At the PET-OMat-S+D3(BJ) (machine-learned potential) level, GaAl₄N₅ [Imm2, orthorhombic] shows an average volume per atom of 10.6 Å3/atom.

At the DFT (PBEsol) level, Ag₂Ga₂Te₃S [C2, monoclinic] shows an average volume per atom of 27.3 Å3/atom.